cadmium oxide [I4/m, tetragonal], +2.4% uniaxial strain along [100]
functional: DD-r2SCANH
theoretical energy band gap: 2.1 eV
lab value: unstrained CdO (Fm-3m): optical gap 2.5 eV (direct)